Computed values

Compound, Symmetry, Case, Theory, Remark, Result
a-In–Ga–Zn–O with cation ratio In:Ga:Zn = 1:4:1, -, "In atom (bonded to 5 O; 3.41 Å from the defect) at interstitial H (charge +1; as a hydroxyl; nearest metals Ga at 2.4 Å, In at 2.7 Å, Ga at 3.0 Å, Zn at 3.1 Å and Ga at 3.4 Å)", DFT (r2SCAN), "such values missed their lab check, which had only other elements; a learned potential made the glass", quadrupole coupling C_Q of ¹¹⁵In 133 MHz; field-gradient asymmetry η 0.63
SiC, F-43m, "under a constant hydrostatic pressure of 4 GPa, in tension along [100], other stresses relaxed, stress and strain counted from the hydrostatic state", RPBE, -, true tensile stress (at 1% tensile strain) 3.27 GPa; true tensile stress (at 2.5% tensile strain) 8.34 GPa; true tensile stress (at 5% tensile strain) 17.2 GPa; true tensile stress (at 7.5% tensile strain) 26.3 GPa; true tensile stress (at 10% tensile strain) 35.5 GPa; true tensile stress (at 12.5% tensile strain) 44.5 GPa